First-principles data

Sc₃GaO (Pmmm) by hybrid DFT (HSE06) -> Θ_D (elastic) 350.9 K
Cs₄RuO₄ (C2/m) by DFT (PBEsol) -> Θ_D (elastic) 171.9 K